[r2SCAN+rVV10] SeF (space group P1): mean electron effective mass = 0.94 m_e